Simulation summary

1. Ta5Si3N (space group P63/mcm, hexagonal), P in dilute solid solution: DFT-r2SCAN heat of solution of P -0.52 eV, heat of solution of P at saturation 0.74 eV, change of volume by one atom of P -1.6 Å³
2. TaNb3C4 (space group Cmmm, orthorhombic), P in dilute solid solution: DFT-r2SCAN heat of solution of P 1.50 eV, heat of solution of P at saturation 2.53 eV, change of volume by one atom of P 10.3 Å³
3. C40 niobium disilicide (space group P6222, hexagonal), P in dilute solid solution: DFT-r2SCAN heat of solution of P -0.45 eV, heat of solution of P at saturation 0.46 eV, change of volume by one atom of P -1.3 Å³, excess of the heat at saturation over that from the element 0.91 eV